First-principles data

Within ωB97M-V//r2SCAN+rVV10, the reaction ZnBr* + F* + HBr(g) → ZnBr2* + HF(g) at the added Zn atom (originally bonded to 5 F) on ZnF$_2$(110) with an extra ZnF$_2$ formula unit (surface unit cell of 1.65 nm²) (remark: not checked against measurements) is found to have a ΔE of ligand uptake of -0.46 eV.
The reaction Ba* + F* + Ga(NMe2)3(g) → Ba(NMe2)* + GaF(NMe2)2(g) at a top Ba atom (originally bonded to 7 F) on (111)-oriented BaF$_2$ surface (surface unit cell of 1.48 nm²) was studied in HSE06-D3(BJ)//r2SCAN+rVV10 (remark: not checked against measurements), where its ΔE of ligand uptake equals 1.41 eV.
The reaction Sc(CH3COO)* + F* + CH3COOH(g) → Sc(CH3COO)2* + HF(g) at a top Sc atom (originally bonded to 5 F) on five-coordinate site of ScF$_3$(100) (surface unit cell of 1.62 nm²) was studied in HSE06-D3(BJ)//r2SCAN+rVV10 (remark: not checked against measurements; a state may be metastable; includes a rearrangement of the surface), where its ΔE of ligand uptake equals -0.15 eV.
The reaction HfBr3* + F* + SiBr4(g) → HfBr4* + SiFBr3(g) at the added Hf atom (originally bonded to 6 F) on HfF$_4$(100) with an extra HfF$_4$ formula unit (surface unit cell of 1.52 nm²) was studied in rev-vdW-DF2//r2SCAN+rVV10 (remark: not checked against measurements; a state may be metastable), where its ΔE of ligand uptake equals -0.09 eV.
Within HSE06-D3(BJ)//r2SCAN+rVV10, the reaction HfI* + F* + SiI4(g) → HfI2* + SiFI3(g) at a top Hf atom (originally bonded to 6 F) on glassy HfOF$_2$ (surface unit cell of 1.39 nm²) (remark: not checked against measurements; a state may be metastable; one site of one small amorphous model) is found to have a ΔE of ligand uptake of -0.20 eV.
Within rev-vdW-DF2//r2SCAN+rVV10, the reaction Hf(CF3COO)3* + Cl* + CF3COOH(g) → Hf(CF3COO)4* + HCl(g) at a top Hf atom (originally bonded to 4 O and 3 Cl) on chlorine-terminated m-HfO$_2$($\bar{1}$11) with a Cl surface density of 9.2 nm⁻² (surface unit cell of 1.31 nm²) (remark: not checked against measurements; includes the strain of a crowded layer; may include a rearrangement of the surface) is found to have a ΔE of ligand uptake of -0.09 eV.
Within RPBE//r2SCAN+rVV10, the reaction Fe(hfac)* + Cl* + Hhfac(g) → Fe(hfac)2* + HCl(g) at a top Fe atom (originally bonded to 5 Cl) on (10$\bar{1}$4)-oriented FeCl$_2$ surface (surface unit cell of 1.50 nm²) (remark: not checked against measurements; its electronic state is in doubt) is found to have a ΔE of ligand uptake of 1.23 eV.
Within ωB97M-V//r2SCAN+rVV10, the reaction Zr(NH2)* + F* + NH3(g) → Zr(NH2)2* + HF(g) at the added Zr atom (originally bonded to 6 F) on β-ZrF4(100) with one added ZrF4 unit (1.54 nm² cell) (remark: not checked against measurements; a state may be metastable) is found to have a ΔE of ligand uptake of 0.74 eV.
Within r2SCAN+rVV10, the reaction Pd* + Cl* + CF3COOH(g) → Pd(CF3COO)* + HCl(g) at a top Pd atom (originally bonded to 4 Cl) on α-PdCl$_2$ (110) (surface unit cell of 1.55 nm²) (remark: not checked against measurements) is found to have a ΔE of ligand uptake of 0.65 eV.
The reaction Mg* + CH3CN(g) → Mg(CH3CN)* at a top Mg atom (originally bonded to 5 F) on MgF2(110) (1.58 nm² cell) was studied in r2SCAN+rVV10 (remark: not checked against measurements), where its ΔE of ligand uptake equals -1.26 eV.
Within r2SCAN+rVV10, the reaction Zr(hfac)3* + F* + Hhfac(g) → Zr(hfac)4* + HF(g) at a top Zr atom (originally bonded to 6 F; already out on the surface, 6.4 Å from its lattice site) on fluorinated monoclinic ZrO$_2$($\bar{1}$11) surface at a F coverage of 18.0 nm⁻² (reconstructed surface, 1.33 nm² cell) (remark: not checked against measurements; crowded by its periodic images; the last uptake includes an O atom's return to its site; the surface has many rebuilt forms, and lower ones may exist; the surface is metastable, as it has a lower form) is found to have a ΔE of ligand uptake of 0.40 eV.
Within rev-vdW-DF2//r2SCAN+rVV10, the reaction GaBr2* + F* + SiBr4(g) → GaBr3* + SiFBr3(g) at a top Ga atom (originally bonded to 6 F) on hexacoordinate site on the (01$\bar{1}$2) face of GaF$_3$ (surface unit cell of 2.01 nm²) (remark: not checked against measurements; a state may be metastable) is found to have a ΔE of ligand uptake of 0.05 eV.
Within HSE06-D3(BJ)//r2SCAN+rVV10, the reaction Sr* + F* + iPrOH(g) → Sr(OiPr)* + HF(g) at a top Sr atom (originally bonded to 7 F) on (111)-oriented SrF$_2$ surface (surface unit cell of 1.29 nm²) (remark: not checked against measurements) is found to have a ΔE of ligand uptake of 0.57 eV.
The reaction SnBr3* + F* + HBr(g) → SnBr4* + HF(g) at a top Sn atom (originally bonded to 6 F) on SnF4(001) (1.65 nm² cell) was studied in HSE06-D3(BJ)//r2SCAN+rVV10 (remark: not checked against measurements; a state may be metastable), where its ΔE of ligand uptake equals -0.17 eV.
Within RPBE//r2SCAN+rVV10, the reaction Y(Me2amd)2* + F* + H(Me2amd)(g) → Y(Me2amd)3* + HF(g) (Me2amd = N,N'-dimethylacetamidinate) at a top Y atom (originally bonded to 8 F) on (010)-oriented YF$_3$ surface (surface unit cell of 1.66 nm²) (remark: not checked against measurements; a state may be metastable) is found to have a ΔE of ligand uptake of 2.30 eV.
Within RPBE//r2SCAN+rVV10, the reaction Al* + F* + CH3COOH(g) → Al(CH3COO)* + HF(g) at a top Al atom (originally bonded to 5 F) on 5-fold site of α-AlF$_3$(01$\bar{1}$2) (surface unit cell of 1.92 nm²) (remark: not checked against measurements) is found to have a ΔE of ligand uptake of -0.57 eV.
Within ωB97M-V//r2SCAN+rVV10, the reaction Mn(CNCH3)* + CNCH3(g) → Mn(CNCH3)2* at a top Mn atom (originally bonded to 5 Cl) on (10$\bar{1}$4)-oriented MnCl$_2$ surface (surface unit cell of 1.58 nm²) (remark: not checked against measurements; a state may be metastable) is found to have a ΔE of ligand uptake of -0.57 eV.
The reaction Al* + F* + HI(g) → AlI* + HF(g) at a top Al atom (originally bonded to 3 F and 3 O) on fluorinated alpha-Al$_2$O$_3$(0001), 10.2 F/nm² (reconstructed surface, 1.37 nm² cell) was studied in r2SCAN+rVV10 (remark: not checked against measurements; the surface has many rebuilt forms, and lower ones may exist), where its ΔE of ligand uptake equals 0.01 eV.
The reaction Cu(NH3)* + NH3(g) → Cu(NH3)2* at a top Cu atom (originally bonded to 3 Cl) on (110)-oriented CuCl surface (surface unit cell of 1.60 nm²) was studied in ωB97M-V//r2SCAN+rVV10 (remark: not checked against measurements; a state is an ion pair, not a neutral adsorbed molecule; the whole slab distorted, so it may not be the real surface), where its ΔE of ligand uptake equals -0.96 eV.
Within HSE06-D3(BJ)//r2SCAN+rVV10, the reaction Sn(C2H5)3* + F* + Zn(C2H5)2(g) → Sn(C2H5)4* + ZnF(C2H5)(g) at a top Sn atom (originally bonded to 5 O and 1 F) on fluorinated (110) face of rutile-phase SnO$_2$ carrying 9.3 fluorine atoms per square nanometer (surface unit cell of 1.29 nm²) (remark: not checked against measurements; a state may be metastable; sensitive to the slab's thickness) is found to have a ΔE of ligand uptake of 1.22 eV.